[Meep, on r2SCAN+rVV10] BiInO2 [R-3m, no. 166]: wire-grid extinction ratio at 193 nm = 13.2 dB, wire-grid transmittance at 193 nm = 26 %
[Meep, on r2SCAN with the gap of HSE06] SrTa2N4 [P21/c, no. 14]: wire-grid extinction ratio at 193 nm = 46.5 dB, wire-grid transmittance at 193 nm = 27 %
[Meep, on r2SCAN+U with the gap of HSE06] MnTi2O5 [Cc]: wire-grid extinction ratio at 193 nm = 49.2 dB, wire-grid transmittance at 193 nm = 28 %
[Meep, on r2SCAN+U with the gap of HSE06] NbVO4 [C2/m, no. 12]: wire-grid extinction ratio at 193 nm = 27.9 dB, wire-grid transmittance at 193 nm = 18 %
[Meep, on r2SCAN] Ba4InO [Cmcm]: wire-grid extinction ratio at 193 nm = -0.4 dB, wire-grid transmittance at 193 nm = 13 %
[Meep, on r2SCAN with the gap of HSE06] SiOSe [P21/c, no. 14]: wire-grid extinction ratio at 193 nm = 12.2 dB, wire-grid transmittance at 193 nm = 38 %
[Meep, on r2SCAN+rVV10 with the gap of HSE06] Bi3SbTe6 [P21/m, no. 11]: wire-grid extinction ratio at 193 nm = 8.2 dB, wire-grid transmittance at 193 nm = 21 %
[Meep, on r2SCAN] LuBiCl6 [R3], gap: own, wavelength: 193, period: 100, width: 30, height: 150: wire-grid extinction ratio at 193 nm = 32.9 dB, wire-grid transmittance at 193 nm = 29 %
[Meep, on r2SCAN with the gap of HSE06] Al8Ti8Ta5Nb3O48 [Cm, no. 8]: wire-grid extinction ratio at 193 nm = 48.6 dB, wire-grid transmittance at 193 nm = 27 %
[Meep, on r2SCAN with the gap of HSE06] Nd4Cd15S21 [P31m, no. 157]: wire-grid extinction ratio at 193 nm = 38.6 dB, wire-grid transmittance at 193 nm = 26 %
[Meep, on r2SCAN+U with the gap of HSE06] Cu2PuO4 [I41/a, no. 88]: wire-grid extinction ratio at 193 nm = 23.7 dB, wire-grid transmittance at 193 nm = 34 %
[Meep, on r2SCAN] indium mononitride, gap: own, wavelength: 193, period: 100, width: 30, height: 150: wire-grid extinction ratio at 193 nm = 25.8 dB, wire-grid transmittance at 193 nm = 32 %
[Meep, on r2SCAN with the gap of HSE06] Ba6Sr3CaGe4N12 [P1, no. 1]: wire-grid extinction ratio at 193 nm = 50.1 dB, wire-grid transmittance at 193 nm = 27 %
[Meep, on r2SCAN with the gap of HSE06] platinous sulfide [P42/mmc, no. 131]: wire-grid extinction ratio at 193 nm = 33.2 dB, wire-grid transmittance at 193 nm = 28 %
[Meep, on r2SCAN] NiIrO4 [Cmmm, no. 65]: wire-grid extinction ratio at 193 nm = 27.9 dB, wire-grid transmittance at 193 nm = 28 %
[Meep, on r2SCAN with the gap of HSE06] LaBiBr6 [P-6, no. 174]: wire-grid extinction ratio at 193 nm = 17.9 dB, wire-grid transmittance at 193 nm = 33 %